[DFT (r2SCAN)] Hg4S3Se in P3m1 (remark: doubtful: it includes the strain energy of another functional's geometry): formation energy = -0.20 eV per atom
[hybrid DFT (HSE06)] NiSiP2 in P-4m2 (remark: doubtful: it includes the strain energy of another functional's geometry): formation energy = -0.27 eV per atom
[hybrid DFT (HSE06)] Cs2RbTaS2Se2 in No. 35: formation energy = -1.33 eV per atom
[DFT-LDA] Mn2AlGaN in No. 123 (remark: doubtful: it includes the strain energy of another functional's geometry): formation energy = -0.21 eV per atom
[r2SCAN+D3(BJ)] COSe in No. 160: formation energy = -0.37 eV per atom
[DFT (PBEsol)] Zr2TiGe6 in No. 21: formation energy = -0.57 eV per atom
[DFT (PBEsol)] Li3MgPd4Zn4 in No. 8: formation energy = -0.48 eV per atom
[DFT-LDA] KBiSTe in R3m: formation energy = -0.81 eV per atom
[WC] B7P3As2Sb2 in R3m (remark: doubtful: it includes the strain energy of another functional's geometry): formation energy = 0.02 eV per atom
[hybrid DFT (HSE06)] V2MoO8 in No. 35 (remark: doubtful: it includes the strain energy of another functional's geometry): formation energy = -2.17 eV per atom
[hybrid DFT (HSE06)] Nb2Rh2AlSb in I-42d: formation energy = -0.76 eV per atom
[rev-vdW-DF2] HfNbS3Te in P3m1: formation energy = -1.16 eV per atom
[DFT (r2SCAN)] In4NP2As in No. 5: formation energy = -0.22 eV per atom
[DFT (PBEsol)] Sc4PtInAlGa in R3m: formation energy = -0.68 eV per atom
[DFT (r2SCAN)] Mg2Pd5P2 in No. 123: formation energy = -0.68 eV per atom
[OFR2] MgMnSi in No. 129 (remark: doubtful: it includes the strain energy of another functional's geometry): formation energy = -0.29 eV per atom
[DFT-LDA] Ca2NbBiO6 in No. 146 (remark: doubtful: it includes the strain energy of another functional's geometry): formation energy = -2.84 eV per atom
[DFT (PBEsol)] CdCoO2 in No. 129 (remark: not the ground state): formation energy = -0.71 eV per atom
[r2SCAN+D3(BJ)] CdHg2Zn2Te5 in No. 160: formation energy = -0.36 eV per atom
[MACE-MPA-0 (machine-learned potential)] BaSr2O3 in No. 12: formation energy = -2.75 eV per atom
[DFT (PBEsol)] Sr5Cu in No. 123: formation energy = 0.05 eV per atom
[optB88-vdW] Ta2GaSe2 in No. 166 (remark: doubtful: it includes the strain energy of another functional's geometry): formation energy = -0.36 eV per atom
[DFT (PBEsol)] Sn4HgSeTe4 in No. 107: formation energy = -0.27 eV per atom
[MS-PBEl] HfAlGa2 in P4/mmm: formation energy = -0.41 eV per atom
[AM05] Pt5Au in No. 123 (remark: doubtful: it includes the strain energy of another functional's geometry): formation energy = 0.03 eV per atom
[DFT-LDA] FeSn2 in No. 70 (remark: doubtful: it includes the strain energy of another functional's geometry): formation energy = 0.09 eV per atom
[optB88-vdW] TiSn3SSe7 in No. 156: formation energy = -0.51 eV per atom
[hybrid DFT (HSE06)] SrCaTe4 in P4/nbm: formation energy = -1.24 eV per atom
[DFT (r2SCAN)] LuScTa2O8 in No. 3: formation energy = -3.52 eV per atom
[mBEEF] Sc4ZrAg in P4/mmm (remark: doubtful: it includes the strain energy of another functional's geometry): formation energy = -0.09 eV per atom
[PET-OMat-S+D3(BJ) (machine-learned potential)] ZrSnS2Se2 in P-3m1: formation energy = -0.98 eV per atom
[PET-MAD-S 1.6 (machine-learned potential)] ZrNbSe2Te2 in No. 156 (remark: doubtful: it includes the strain energy of another functional's geometry): formation energy = -1.00 eV per atom